First-principles data

| Crystal | Case | Functional | Remark | Result |
|---|---|---|---|---|
| methyl-terminated amorphous SiO2 with residual OH (2.8 Si-CH3 and 1.4 OH per nm²), a model of SiOCH | reaction O-H* + acetone → O-(acetone·H)*, 1.45 nm² cell | HSE06-D3(BJ)//r2SCAN+rVV10 | r2SCAN+rVV10 missed its lab check on barriers; one patch of a glass that a learned potential made; the slab may have a lower form | activation barrier (from the adsorbed state) 1.94 eV; transition-state energy (relative to the separated reactants) 1.08 eV |
| Si(100)-(2×1) with one OH and one H per dimer, all OH on the same side of the dimer row | reaction O-H* + O-MoO2Cl* → (O)2MoO2* + HCl (later ligand exchange; following O-H* + MoO2Cl2 → O-MoO2Cl* + HCl; the grafted Mo is bonded to one O of the surface), 1.18 nm² cell | ωB97M-V//r2SCAN+rVV10 with a CCSD(T) cluster correction | r2SCAN+rVV10 missed its lab check on barriers | activation barrier 0.92 eV; reverse barrier (from the adsorbed products) 0.41 eV |